Computed values

Within PBE, Ta2Ti in P-3m1, no. 164 is found to have a ρ_calc of 12.67 g/cm^3, a decomposition energy (negative if stable) of 43 meV atom⁻¹, a cohesive energy per atom of 7.14 eV per atom and a density of states at the Fermi level of 1.73 per eV per atom.
Within PBEsol, Ba2HfPoO6 in C2/m is found to have a ρ_calc of 8.12 g/cm^3.
Within r2SCAN+rVV10, Bi3Te2Cl10 in P-1 is found to have a ρ_calc of 4.74 g/cm^3, a decomposition energy (negative if stable) of 5 meV atom⁻¹ and a cohesive energy per atom of 2.76 eV per atom.
Br3CaISr in Pc, no. 7 was studied in r2SCAN+rVV10, where its ρ_calc equals 4.08 g/cm^3, its decomposition energy (negative if stable) equals 28 meV atom⁻¹ and its cohesive energy per atom equals 3.90 eV per atom.
Sb4Sn5Te3 in P3m1, no. 156 was studied in r2SCAN+rVV10, where its ρ_calc equals 6.75 g/cm^3, its decomposition energy (negative if stable) equals 36 meV atom⁻¹, its cohesive energy per atom equals 3.11 eV per atom and its density of states at the Fermi level equals 0.44 per eV per atom.
Within r2SCAN, LaOsGe3 in I4mm is found to have a ρ_calc of 9.00 g/cm^3, a decomposition energy (negative if stable) of -68 meV atom⁻¹, a cohesive energy per atom of 5.30 eV per atom and a density of states at the Fermi level of 0.38 per eV per atom.
Within r2SCAN+rVV10, Te2TiZr in P-3m1, no. 164 is found to have a ρ_calc of 7.04 g/cm^3, a decomposition energy (negative if stable) of 80 meV atom⁻¹, a cohesive energy per atom of 4.85 eV per atom and a density of states at the Fermi level of 0.42 per eV per atom.
Cl4SZn3 in I-4m2, no. 119 was studied in r2SCAN+D4, where its ρ_calc equals 3.33 g/cm^3 and its decomposition energy (negative if stable) equals 6 meV atom⁻¹.
PtRe6Zr2 in Immm, no. 71 was studied in r2SCAN, where its ρ_calc equals 16.99 g/cm^3, its decomposition energy (negative if stable) equals 373 meV atom⁻¹, its cohesive energy per atom equals 6.99 eV per atom and its density of states at the Fermi level equals 0.48 per eV per atom.
Ge3LuNi in Cmmm, no. 65 was studied in r2SCAN, where its ρ_calc equals 8.66 g/cm^3, its decomposition energy (negative if stable) equals 6 meV atom⁻¹, its cohesive energy per atom equals 4.65 eV per atom and its density of states at the Fermi level equals 0.25 per eV per atom.
CaBi in Fm-3m was studied in r2SCAN, where its ρ_calc equals 5.99 g/cm^3, its decomposition energy (negative if stable) equals 268 meV atom⁻¹, its cohesive energy per atom equals 2.85 eV per atom and its density of states at the Fermi level equals 1.37 per eV per atom.
KAsP2S6 in P21 was studied in r2SCAN+rVV10, where its ρ_calc equals 2.55 g/cm^3, its decomposition energy (negative if stable) equals 9 meV atom⁻¹ and its cohesive energy per atom equals 3.46 eV per atom.